{"formula": "CsRb2AsF6", "sg": "R3", "xc": "DFT (r2SCAN)", "lowest optical phonon at the zone centre (negative if imaginary) [cm⁻¹]": 59.71}
{"formula": "Zr2S", "sg": "P63/mmc", "case": "-1.5% strain applied along the [0001] axis", "xc": "DFT-LDA", "lowest optical phonon at the zone centre (negative if imaginary) [cm⁻¹]": 79.08}
{"formula": "PbSn", "sg": "R-3m", "xc": "DFT (PBEsol)", "lowest optical phonon at the zone centre (negative if imaginary) [cm⁻¹]": 18.86}
{"formula": "Nb3ZrS5Te3", "sg": "P3m1", "xc": "rVV10", "lowest optical phonon at the zone centre (negative if imaginary) [cm⁻¹]": 18.10}
{"formula": "HfPt2Au", "sg": "I4/mmm", "case": "(001)-plane biaxial strain: +1%", "xc": "hybrid DFT (HSE06)", "lowest optical phonon at the zone centre (negative if imaginary) [cm⁻¹]": 110.2}
{"formula": "Mg2SiGeO6", "sg": "C2/m", "xc": "DFT (PBEsol)", "lowest optical phonon at the zone centre (negative if imaginary) [cm⁻¹]": 151.7, "mean electronic relative permittivity": 3.715, "long-wavelength refractive index (mean over directions)": 1.927}
{"formula": "TaZr2Mo5", "sg": "I4/mmm", "xc": "DFT (PBEsol)", "lowest optical phonon at the zone centre (negative if imaginary) [cm⁻¹]": 112.7}
{"formula": "B4PAs2Sb", "sg": "R3m", "case": "(11-20) plane strained biaxially by +1%, remaining dimensions unchanged", "xc": "GFN1-xTB (tight binding)", "lowest optical phonon at the zone centre (negative if imaginary) [cm⁻¹]": 78.65}
{"formula": "CdZn4SeTe4", "sg": "R3m", "case": "(10-10) plane strained biaxially by +2.4%, remaining dimensions unchanged", "xc": "DFT (r2SCAN)", "lowest optical phonon at the zone centre (negative if imaginary) [cm⁻¹]": 28.08}
{"formula": "Ti6ZnSi", "sg": "Pm-3", "xc": "HSEsol", "lowest optical phonon at the zone centre (negative if imaginary) [cm⁻¹]": 164.5}
{"formula": "TaMo8", "sg": "I4/mmm", "case": "pressurized to 1.5 GPa", "xc": "DFT (r2SCAN)", "lowest optical phonon at the zone centre (negative if imaginary) [cm⁻¹]": 127.9}
{"formula": "Cd3SSeTe", "sg": "Cm", "xc": "DFT (r2SCAN)", "lowest optical phonon at the zone centre (negative if imaginary) [cm⁻¹]": 38.79}
{"formula": "SrGa2Ge2", "sg": "P-3m1", "xc": "DFT (PBEsol)", "lowest optical phonon at the zone centre (negative if imaginary) [cm⁻¹]": 34.07}
{"formula": "RbLi2YCl6", "sg": "R-3", "case": "+3.6% shear strain between [0001] and [1-100]", "xc": "DFT (PBEsol)", "lowest optical phonon at the zone centre (negative if imaginary) [cm⁻¹]": 41.43}
{"formula": "Ba10LaEu", "sg": "I4/mmm", "xc": "DFT (PBEsol)", "lowest optical phonon at the zone centre (negative if imaginary) [cm⁻¹]": 27.02}
{"formula": "black phosphorus", "sg": "Cmce", "case": "-1.5% strain applied along the [100] axis", "xc": "HSE06+D3(BJ)", "lowest optical phonon at the zone centre (negative if imaginary) [cm⁻¹]": 84.41}
{"formula": "CaMnF6", "sg": "R-3", "case": "+0.5% biaxial strain in the (0001) plane", "xc": "SevenNet-l3i5 (machine-learned potential)", "lowest optical phonon at the zone centre (negative if imaginary) [cm⁻¹]": 43.24}
{"formula": "Sr2IrCd", "sg": "Cm", "case": "+1.5% biaxial strain in the (001) plane", "xc": "MACE-MPA-0 (machine-learned potential)", "lowest optical phonon at the zone centre (negative if imaginary) [cm⁻¹]": 67.73}
{"formula": "AsSeCl", "sg": "P3m1", "case": "pressurized to 4 GPa", "xc": "r²SCAN+D3(BJ)", "lowest optical phonon at the zone centre (negative if imaginary) [cm⁻¹]": 113.2}
{"formula": "Pt3Al", "sg": "Pm-3m", "case": "-1.6% biaxial strain in the (110) plane", "xc": "CHGNet 0.3.0 (machine-learned potential)", "lowest optical phonon at the zone centre (negative if imaginary) [cm⁻¹]": 31.99}
{"formula": "WAlO4", "sg": "Cmmm", "case": "(001)-plane biaxial strain: -2%", "xc": "DFT (r2SCAN)", "lowest optical phonon at the zone centre (negative if imaginary) [cm⁻¹]": 134.6}
{"formula": "Mg2Zn3SSe4", "sg": "R3m", "case": "(10-10)-plane biaxial strain: -1.6%", "xc": "DFT (PBEsol)", "lowest optical phonon at the zone centre (negative if imaginary) [cm⁻¹]": 30.74}
{"formula": "VGeO4", "sg": "I-4", "case": "-1% strain applied along the [001] axis", "xc": "PET-OMat-S (machine-learned potential)", "lowest optical phonon at the zone centre (negative if imaginary) [cm⁻¹]": 119.1}
{"formula": "La2Ir2Ni", "sg": "Immm", "case": "(001)-plane biaxial strain: +1.5%", "xc": "PET-OMat-S (machine-learned potential)", "lowest optical phonon at the zone centre (negative if imaginary) [cm⁻¹]": 60.51}
{"formula": "Sr2HfS4", "sg": "Pbam", "case": "+1% strain applied along the [010] axis", "xc": "DFT (PBEsol)", "lowest optical phonon at the zone centre (negative if imaginary) [cm⁻¹]": 22.04, "mean electronic relative permittivity": 6.237, "long-wavelength refractive index (mean over directions)": 2.498}
{"formula": "cubic K2LiAlF6", "sg": "Fm-3m", "xc": "DFT (PBEsol)", "lowest optical phonon at the zone centre (negative if imaginary) [cm⁻¹]": 111.1}
{"formula": "BeGaAlSe4", "sg": "I-4", "case": "(001)-plane biaxial strain: +0.8%", "xc": "B3LYP+SOC", "lowest optical phonon at the zone centre (negative if imaginary) [cm⁻¹]": 98.13}
{"formula": "Sc2Zr2FeRuCo2", "sg": "I4mm", "case": "(001)-plane biaxial strain: +2.4%", "xc": "hybrid DFT (HSE06)", "lowest optical phonon at the zone centre (negative if imaginary) [cm⁻¹]": 120.3}
{"formula": "AlAg2InO4", "sg": "P-3m1", "xc": "PET-OMAD-S+D3(BJ) (machine-learned potential)", "lowest optical phonon at the zone centre (negative if imaginary) [cm⁻¹]": 24.55, "mean lattice thermal conductivity at 300 K [W/(m K)]": 14.37, "lattice thermal conductivity across the c axis at 300 K [W/(m K)]": 15.63, "lattice thermal conductivity along the c axis at 300 K [W/(m K)]": 11.85, "mean lattice thermal conductivity at 300 K with a single isotope of each element [W/(m K)]": 14.46}
{"formula": "Cs3AuI2", "sg": "I4/mmm", "xc": "N12", "lowest optical phonon at the zone centre (negative if imaginary) [cm⁻¹]": 16.17}
{"formula": "Ra2AsI", "sg": "R-3m", "xc": "DFT (r2SCAN)", "lowest optical phonon at the zone centre (negative if imaginary) [cm⁻¹]": 49.33, "mean electronic relative permittivity": 5.306, "long-wavelength refractive index (mean over directions)": 2.303}
{"formula": "Pt2B", "sg": "P63/mmc", "case": "+1.5% biaxial strain in the (0001) plane", "xc": "DFT (PBEsol)", "lowest optical phonon at the zone centre (negative if imaginary) [cm⁻¹]": 23.19}